Task: estimate the LDA result for monoclinic Al1 Ca2 Sn3 (Cm).
Answer: theoretical band gap 0.00 eV

Q: What does GGA-PBEsol give for cubic antiperovskite K3OI?
A: The formation energy is -1.34 eV per atom.

Task: estimate the GGA-PBEsol result for rhombohedral Be2 Cd2 S3 Se1 (R3m) (-0.5% uniaxial strain along [1-100]).
Answer: energy relative to the unstrained cell 0.109 meV/atom and uniaxial stress, positive in tension -0.353 GPa

Q: What does HSE06 give for tetragonal Au2 Sn1 (I4/mmm) (remark: doubtful: it includes the strain energy of another functional's geometry)?
A: The formation energy is -0.06 eV per atom.

Q: What does GGA-PBEsol give for trigonal Au1 Ni1 Sn2 (P-3m1)?
A: The lowest optical phonon at the zone centre (negative if imaginary) is 89.45 cm⁻¹.

Task: estimate the GGA-PBEsol result for Sr6ZrO8 (Fm-3m) (remark: doubtful).
Answer: hole mass (harmonic mean over directions) 1.292 m_e

Task: estimate the r2SCAN+D3(BJ) result for triclinic Al2 H2 S1 Se1 (P1).
Answer: volume 20.0 Å³ per atom

Task: estimate the r2SCAN+D3(BJ) result for triclinic Ga3 S2 Se1 Te3 Tl3 (P1).
Answer: hole mass (harmonic mean over directions) 0.239 m_e, shear modulus (Hill average) 10.69 GPa, Young's modulus (Hill average) 26.77 GPa and Poisson's ratio (Hill average) 0.252

Task: estimate the HSE06 result for monoclinic Ga1 Li2 O4 Rh1 (P2/m).
Answer: theoretical band gap 3.56 eV

Q: What does r²SCAN give for ScRhCu2 (P4/mmm) (remark: doubtful)?
A: The electron-phonon coupling constant λ is 0.107.

Task: estimate the HSE06 result for tetragonal Hf1 Mo1 Ni1 Zr1 (P4mm).
Answer: density of states within about 0.4 eV of the Fermi level 0.606 states/eV per atom

Q: What does BEEF-vdW give for Al3CuNi2 (Imma)?
A: The volume is 14.7 Å³ per atom.

Q: What does r²SCAN give for ScZrCuZn (P4mm)?
A: The Drude plasma energy (along c) is 2.917 eV, the resistivity times mean free path, ρλ (mean over directions) is 15.29 10⁻¹⁶ Ω m², the resistivity times mean free path, ρλ (in the basal plane) is 13.01 10⁻¹⁶ Ω m² and the resistivity times mean free path, ρλ (along c) is 23.49 10⁻¹⁶ Ω m².

Q: What does DD-RSH-CAM give for CsRbCdZn2O4 (Cm)?
A: The theoretical smallest direct gap is 4.124 eV.

Q: What does HSE06 give for MgVO2 (C2/m) (+2% uniaxial strain along [100], other dimensions held)?
A: The magnetic moment is 0.00 μB per atom.

Q: What does LDA give for cubic Cu3 Ni1 (Pm-3m)?
A: The density of states within about 0.2 eV of the Fermi level is 0.494 states/eV per atom and the mean Fermi velocity is 4.626 10⁵ m/s.